Computed values

## BiCuOS [P4/nmm]
DFT-r2SCAN results
frequency of the highest phonon mode: 518 1/cm
highest zone-center longitudinal optical phonon frequency: 517 1/cm
arithmetic mean of the phonon frequencies: 189 1/cm
Debye temperature from the mean lattice vibrational frequency: 362 K
maximum phonon gap: 0 1/cm
zero-point vibrational energy (ZPVE): 35.1 meV per atom

## Ca₃LaP₃ [P2₁3]
DFT-HSE06 results
ε∞: 8.85
refraction index: 2.97
birefringence: 0.000
sub-bandgap reflectance: 0.247
αe: 29.9 Å³ per formula unit

## SrAu2SnSe4 [I222]
r2SCAN+rVV10 and r2SCAN results
band center of the strongest IR absorption: 214 1/cm
absolute infrared intensity of the most intense band: 244 km/mol
total IR intensity: 901 km/mol
highest LO frequency of the IR-active modes: 242 1/cm

## α-Cs3Sb2Cl9 [P-3m1]
r2SCAN+rVV10 results
convex hull distance ΔE_hull: 0.0 meV per atom
cohesive energy (E_coh): 3.13 eV/atom
density ρ: 3.55 g/cm³
heat of formation with spin-orbit effects included: -1.711 eV/atom